Calculated properties

tetragonal GaPdRhTi (space group No. 119) by r2SCAN → real part of the dielectric function at 633 nm 13, imaginary permittivity ε″ at 633 nm 24
tetragonal PtLaAs (space group No. 109) by r2SCAN → real part of the dielectric function at 633 nm 7.6, imaginary permittivity ε″ at 633 nm 13
Ru3GaAl2 (space group Cmmm) by r2SCAN → real part of the dielectric function at 633 nm -3.3, imaginary permittivity ε″ at 633 nm 3.2
tetragonal PtNi (space group No. 141) by r2SCAN → real part of the dielectric function at 633 nm -18, imaginary permittivity ε″ at 633 nm 25
monoclinic Ru$_6$Ta$_5$Zr (space group No. 10) by r2SCAN → real part of the dielectric function at 633 nm 6.5, imaginary permittivity ε″ at 633 nm 25
monoclinic Pt$_2$Pd$_8$Te (space group No. 12) by r2SCAN → real part of the dielectric function at 633 nm -15, imaginary permittivity ε″ at 633 nm 23
WAl5 (space group P6322) by r2SCAN → real part of the dielectric function at 633 nm 19, imaginary permittivity ε″ at 633 nm 29
tetragonal AlAu$_5$Ag (space group No. 123) by r2SCAN → real part of the dielectric function at 633 nm -19, imaginary permittivity ε″ at 633 nm 6.9
cubic ordered Zr$_{0.5}$Ti$_{0.5}$W$_2$ (space group No. 216) by r2SCAN → real part of the dielectric function at 633 nm 7.6, imaginary permittivity ε″ at 633 nm 35
tetragonal GaTiY (space group No. 129) by r2SCAN → real part of the dielectric function at 633 nm -0.62, imaginary permittivity ε″ at 633 nm 19
Ba3Au2Zn (space group P4/mmm) by r2SCAN → real part of the dielectric function at 633 nm -3.4, imaginary permittivity ε″ at 633 nm 6.7
orthorhombic palladium disulfide (PdS$_2$) (space group No. 58) by r2SCAN → real part of the dielectric function at 633 nm 0.47, imaginary permittivity ε″ at 633 nm 5.3